{"compound": "Sc4Se5S", "space_group": "Pm", "method": "HSE06", "remark": "doubtful: it includes the strain energy of another functional's geometry", "formation energy referenced to the P21/m phases of Sc2Se3 and Sc2S3 [meV atom⁻¹]": -0.852}